First-principles data

According to r2SCAN meta-GGA, Y₉Sb₇O₂₄ [R3m] has a cell volume per atom of 15.5 Å³ per atom.

According to the learned potential PET-MAD, at its own relaxed structure and not DFT's, Au₄Nb [I4/m] has a MLIP-relaxed volume of 17.56 Å³ per atom, a formation energy from a machine learning potential at its own optimized geometries of -0.034 eV atom⁻¹ and a MLIP energy above competing phases (MLIP-relaxed structures) of 57 meV/atom.

According to HSE06 hybrid DFT, VMg₃O₄ [Pm-3m] has a theoretical Eg^dir of 3.41 eV, a calculated density of 4.11 g/cm^3 and an energy above the lowest-energy combination of other phases of 12 meV/atom.

According to r2SCAN meta-GGA, a (102) slab of CoMnPaSi₂ [P4/nmm] has an E_vac − EF of 4.02 eV.

At the r2SCAN meta-GGA level, WFe5Si [Amm2] shows a calculated density of 9.62 g/cm^3, a cohesive energy per atom of 5.15 eV atom⁻¹ and an electronic DOS g(EF) of 0.617 per eV per atom.

According to the learned potential PET-OMATPES, at its own relaxed structure and not DFT's, Ga₂MnSrO₆ [P2₁/c] has a MLIP-relaxed volume of 11.02 Å³ per atom, a formation energy from a machine learning potential at its own optimized geometries of -2.266 eV atom⁻¹ and a MLIP energy above competing phases (MLIP-relaxed structures) of 74 meV/atom.

At the r2SCAN meta-GGA level, InTiCo₂ [Pmma] shows a bulk elastic modulus of 118 GPa.

According to r2SCAN meta-GGA, the (01-1) surface of LiFeCr4S8 [P-1] (remark: may be polar) has a surface energy per unit area of 0.61 J/m².

At the r2SCAN meta-GGA level, Sr4RuO6 [R-3c] shows a formation enthalpy of -2.58 eV atom⁻¹.

At the r2SCAN meta-GGA level, Ta2MnFe3 [R-3m] shows a maximum local moment m_max of 2.28 μ_B, a magnetic polarization J of 1.09 T, a modulus of the electron spin polarization P(EF) of 15 % and a ferromagnetic stabilization energy relative to the lowest competing magnetic order of 28 meV per magnetic atom.

According to r2SCAN+U+rVV10, TiBiO₃ [Cc] has a calculated density of 7.49 g/cm^3, an energy above the lowest-energy combination of other phases of 65 meV/atom and an electronic DOS g(EF) of 0.03 per eV per atom.

According to r2SCAN meta-GGA, Sr₂GeO₃ [Pnma] has a cell volume per atom of 16.7 Å³ per atom.